Simulation summary

- amorphous multicomponent oxide with In, Ga and Zn cations in a mole ratio of 2:3:1, O atom (bonded to 1 In and 2 Ga; 3.31 Å from the defect) at interstitial H (charge +1; as a hydroxyl; nearest metals Ga at 2.5 Å, In at 2.6 Å, Zn at 2.7 Å, In at 2.8 Å and Ga at 2.8 Å): LAK on r2SCAN geometries (remark: such values missed their lab check; a learned potential made the glass; the sign means little, as η is near 1) oxygen-17 quadrupolar coupling C_Q -5.10 MHz
- amorphous multicomponent oxide with In, Ga and Zn cations in a mole ratio of 1:3:2, O atom (bonded to 1 In and 2 Zn; 2.85 Å from the defect) at an O vacancy (charge 0; the missing O was bonded to 2 In, 1 Ga and 1 Zn; nearest metals In at 1.8 Å, Zn at 1.9 Å, In at 2.3 Å, Zn at 3.2 Å and Ga at 3.2 Å): LAK on r2SCAN geometries (remark: such values missed their lab check; a learned potential made the glass; includes a lasting rearrangement of the glass) oxygen-17 quadrupolar coupling C_Q 3.77 MHz
- amorphous Ga-Zn mixed oxide with a molar Ga-to-Zn ratio of 5:1, O atom (bonded to 2 Ga and 1 Zn; 2.63 Å from the defect) at an O vacancy holding two H (charge 0; as two H on metals; the missing O was bonded to 3 Ga; nearest metals Ga at 1.7 Å, Ga at 1.9 Å, Ga at 2.1 Å, Zn at 2.9 Å and Ga at 3.0 Å): HSE06 on r2SCAN geometries (remark: such values missed their lab check; a learned potential made the glass) oxygen-17 quadrupolar coupling C_Q 5.76 MHz
- amorphous Ga-Zn mixed oxide with a molar Ga-to-Zn ratio of 1:5, O atom (bonded to 2 Ga and 1 Zn at 1.84 to 1.95 Å), quenched structure 7, no defects: LAK on r2SCAN geometries (remark: such values missed their lab check; a learned potential made the glass; the sign means little, as η is near 1) oxygen-17 quadrupolar coupling C_Q -4.52 MHz
- amorphous In-Ga oxide (In:Ga = 2:1), O atom (bonded to 2 In and 1 Ga; 2.66 Å from the defect) at an O vacancy holding two H (charge +2; as one H on metal and a hydroxyl; the missing O was bonded to 2 In and 2 Ga; nearest metals Ga at 1.9 Å, In at 2.2 Å, In at 2.3 Å, Ga at 3.3 Å and Ga at 3.5 Å): r2SCAN (remark: such values missed their lab check; a learned potential made the glass) oxygen-17 quadrupolar coupling C_Q 5.45 MHz, electric field gradient asymmetry parameter 0.10
- amorphous multicomponent oxide with In, Ga and Zn cations in a mole ratio of 1:2:1, O atom (bonded to 2 In and 1 Zn; 1.73 Å from the defect) at interstitial H (charge +1; as a hydroxyl; nearest metals Zn at 2.2 Å, Zn at 2.6 Å, Ga at 2.7 Å, Ga at 2.8 Å and In at 2.9 Å): HSE06 on r2SCAN geometries (remark: such values missed their lab check; a learned potential made the glass) oxygen-17 quadrupolar coupling C_Q 5.11 MHz
- amorphous Ga-Zn mixed oxide with a molar Ga-to-Zn ratio of 1:2, O atom (bonded to 1 Ga and 2 Zn; to 1 Ga and 3 Zn without the defect; 1.85 Å from the defect) at an O vacancy (charge +2; the missing O was bonded to 2 Ga and 2 Zn; nearest metals Zn at 2.1 Å, Ga at 2.5 Å, Ga at 2.6 Å, Ga at 2.6 Å and Zn at 2.7 Å): LAK on r2SCAN geometries (remark: such values missed their lab check; a learned potential made the glass) oxygen-17 quadrupolar coupling C_Q 4.56 MHz
- amorphous In-Ga mixed oxide with a molar In-to-Ga ratio of 3:1, O atom (bonded to 4 In; 2.52 Å from the defect) at interstitial H (charge -1; as H on metal; nearest metals In at 1.8 Å, Ga at 2.1 Å, In at 2.7 Å, In at 2.9 Å and In at 3.3 Å): LAK on r2SCAN geometries (remark: such values missed their lab check; a learned potential made the glass; usually not the lowest form at this charge) oxygen-17 quadrupolar coupling C_Q -2.09 MHz
- amorphous In-Ga oxide (In:Ga = 1:5), O atom (bonded to 3 Ga; 2.73 Å from the defect) at an O vacancy (charge +2; the missing O was bonded to 4 Ga; nearest metals Ga at 2.1 Å, Ga at 2.3 Å, Ga at 2.4 Å, Ga at 2.7 Å and Ga at 3.1 Å): LAK on r2SCAN geometries (remark: such values missed their lab check; a learned potential made the glass; includes a lasting rearrangement of the glass) oxygen-17 quadrupolar coupling C_Q 6.46 MHz
- amorphous multicomponent oxide with In, Ga and Zn cations in a mole ratio of 2:1:2, O atom (bonded to 1 In, 1 Ga and 2 Zn; 2.93 Å from the defect) at an O vacancy holding one H (charge -1; as H on metal; the missing O was bonded to 1 Ga and 3 Zn; nearest metals Zn at 1.7 Å, Ga at 2.1 Å, Zn at 2.5 Å, Zn at 2.8 Å and In at 2.8 Å): r2SCAN (remark: such values missed their lab check; a learned potential made the glass; it may ionize in a larger cell; metals trap two of the electrons, and in HSE06 such forms are almost never as stable as charge +1; the sign means little, as η is near 1) oxygen-17 quadrupolar coupling C_Q 2.44 MHz, electric field gradient asymmetry parameter 0.95
- amorphous In-Ga-Zn oxide (In:Ga:Zn = 5:1:6), O atom (bonded to 2 In and 1 Ga; to 2 In and 2 Ga without the defect; 3.04 Å from the defect) at interstitial H (charge +1; as a hydroxyl; nearest metals In at 2.6 Å, In at 2.7 Å, In at 2.7 Å, Zn at 2.9 Å and Ga at 2.9 Å): LAK on r2SCAN geometries (remark: such values missed their lab check; a learned potential made the glass; includes a lasting rearrangement of the glass) oxygen-17 quadrupolar coupling C_Q 3.20 MHz
- amorphous multicomponent oxide with In, Ga and Zn cations in a mole ratio of 1:4:1, O atom (bonded to 2 Ga; 2.99 Å from the defect) at an O vacancy (charge +2; the missing O was bonded to 2 Ga and 1 Zn; nearest metals Ga at 2.1 Å, Ga at 2.4 Å, Ga at 2.8 Å, Ga at 3.0 Å and Zn at 3.2 Å): r2SCAN (remark: such values missed their lab check; a learned potential made the glass; the sign means little, as η is near 1) oxygen-17 quadrupolar coupling C_Q 4.79 MHz, electric field gradient asymmetry parameter 0.96
- amorphous In-Zn mixed oxide with a molar In-to-Zn ratio of 1:5, O atom (bonded to 4 Zn at 1.94 to 2.06 Å), quenched structure 5, no defects: LAK on r2SCAN geometries (remark: such values missed their lab check; a learned potential made the glass) oxygen-17 quadrupolar coupling C_Q -3.04 MHz
- amorphous multicomponent oxide with In, Ga and Zn cations in a mole ratio of 1:3:6, O atom (bonded to 1 Ga and 2 Zn at 1.77 to 1.93 Å), quenched structure 6, no defects: r2SCAN with semicore states (remark: such values missed their lab check; a learned potential made the glass) oxygen-17 quadrupolar coupling C_Q 4.54 MHz
- amorphous multicomponent oxide with In, Ga and Zn cations in a mole ratio of 3:1:1, O atom (bonded to 2 In, 1 Ga and 1 Zn at 1.99 to 2.50 Å), quenched structure 6, no defects: LAK on r2SCAN geometries (remark: such values missed their lab check; a learned potential made the glass) oxygen-17 quadrupolar coupling C_Q -2.08 MHz
- amorphous In-Zn oxide (In:Zn = 5:1), O atom (bonded to 3 In and 1 Zn at 2.07 to 2.25 Å), defect-free, quenched sample 7: LAK on r2SCAN geometries (remark: such values missed their lab check; a learned potential made the glass) oxygen-17 quadrupolar coupling C_Q 1.49 MHz